Calculations on interstitial O near the interface of Al2SiO5 on GaN(0001) (4.6 Å into the amorphous Al2SiO5 from interface 2, the N face, (000-1), of GaN against Al2SiO5, bonded to 2 Al + 1 O at charge 0, bonded to 2 Al at charge -2) with r²SCAN (remark: one site in one model; includes a wider rearrangement of the stack; the defect moves or rebonds away from this site; its depth differs with its charge; the same calculation in HSE06 missed its lab check) yield an energy of the 0/-2 transition level relative to the valence-band edge of GaN of 0.56 eV. With TASK, we obtain for missing O atom near the interface of a HfO₂ film on GaN(0001) (0.8 Å into the amorphous HfO2 from interface 1, the Ga face, (0001), of GaN against HfO2, at a site bonded to 1 Ga + 2 Hf) (remark: one site in one model; one charge is only metastable; the glass itself may hold the carrier; the same calculation in HSE06 missed its lab check) an energy of the -1/-2 transition level relative to the valence-band edge of GaN of 4.04 eV. Calculations on the Ga vacancy-H complex in the near-interface region of coherent Al₀.₂₅Ga₀.₇₅N on (0001) GaN (4.2 Å into the Al0.25Ga0.75N from interface 1, the Ga face, (0001), of GaN against Al0.25Ga0.75N) with HISS (remark: one site in one model; the defect moves or rebonds away from this site; a broken-symmetry spin state; the same calculation in HSE06 missed its lab check) yield an energy of the +4/+1 transition level relative to the valence-band edge of GaN of 0.72 eV. With HSE, we obtain for an N vacancy near the interface of SiO₂ deposited on the polar faces of GaN (3.2 Å into the GaN from interface 2, the N face, (000-1), of GaN against SiO2, at a site bonded to 4 Ga) (remark: one site in one model; not converged with the cell's size; this method missed its lab check) an energy of the +3/+1 transition level relative to the valence-band edge of GaN of 0.87 eV, an energy from the +3/+1 defect transition level up to the GaN CBM of 2.35 eV, a +3/+1 CTL referenced to the VBM of amorphous SiO₂ of 1.93 eV and a separation between the amorphous SiO₂ conduction-band edge and the +3/+1 trap level, EC − Et of 5.54 eV. With r²SCAN, we obtain for an N dangling bond (backed by two Si and one Ga) with O in place of the N near the interface of Si3N4 on the polar faces of GaN (1.4 Å into the amorphous Si3N4 from interface 1, the Ga face, (0001), of GaN against Si3N4) (remark: one site in one model; one charge is only metastable; the glass itself may hold the carrier; the defect moves or rebonds away from this site; the carrier is trapped on other atoms nearby; the same calculation in HSE06 missed its lab check) an energy of the +1/0 transition level relative to the valence-band edge of GaN of 0.46 eV. Calculations on the V_N + 2H defect close to the Al₂O₃/GaN(0001) interface (1.5 Å into the GaN from interface 1, the Ga face, (0001), of GaN against Al2O3) with HSE (remark: one site in one model; this method missed its lab check) yield an energy of the +1/-1 transition level relative to the valence-band edge of GaN of 2.89 eV. Calculations on an H interstitial near where pseudomorphic Al₀.₅Ga₀.₅N meets the (0001) face of GaN (2.6 Å into the Al0.5Ga0.5N from interface 2, the N face, (000-1), of GaN against Al0.5Ga0.5N, bonded to 1 Ga + 1 N at charge +1, bonded to 1 Al + 2 Ga at charge -1) with TASK (remark: one site in one model; a metastable level in HSE06; the same calculation in HSE06 missed its lab check) yield an energy of the 0/-1 transition level relative to the valence-band edge of GaN of 1.25 eV.